formula & symmetry & system & method & remark & result \\
\hline
alpha-alumina & - & Fe$_\text{i}$, charge +1, spin 3/2, about Ci symmetry & DD-PBE0 on HSE06 geometries & - & net spin on all the Al atoms -0.03 electrons; net spin on all the Fe atoms 2.80 electrons; net spin on all the O atoms 0.24 electrons \\
wurtzite aluminum nitride & - & (H$_\text{i}$–V$_\text{Al}$) defect complex, charge -1, spin 1/2, about Cs symmetry & DD-PBE0 on HSE06 geometries & - & net spin on all the Al atoms 0.00 electrons; net spin on all the H atoms 0.01 electrons; net spin on all the N atoms 0.99 electrons \\
diamond cubic silicon & - & (Cr$_\text{i}$–Al$_\text{Si}$) defect complex, charge 0, spin 5/2, about C3v symmetry & HSE06 hybrid DFT & - & net spin on all the Al atoms 0.08 electrons; net spin on all the Cr atoms 3.98 electrons; net spin on all the Si atoms 0.95 electrons \\
baddeleyite-type hafnium oxide & - & Al$_\text{Hf}$, charge +1, spin 1, about C1 symmetry & HSE06 hybrid DFT & a lower, rearranged state exists & net spin on all the Al atoms -0.01 electrons; net spin on all the Hf atoms -0.06 electrons; net spin on all the O atoms 2.07 electrons \\
4H-silicon carbide & P6$_{3}$mc & (C$_\text{i}$–Al$_\text{Si}$) defect complex, 4H polytype, charge 0, spin 1/2, on the quasi-cubic site of Si, about Cs symmetry & HSE06 hybrid DFT & - & net spin on all the Al atoms 0.00 electrons; net spin on all the C atoms 0.77 electrons; net spin on all the Si atoms 0.23 electrons \\
quartz (silica) & P3$_{2}$21 & Al$_\text{Si}$, charge 0, spin 1/2, about C1 symmetry & r²SCAN on HSE06 geometries & HSE06, which gave the structure, may spread the hole too far & net spin on all the Al atoms -0.01 electrons; net spin on all the O atoms 1.03 electrons; net spin on all the Si atoms -0.02 electrons \\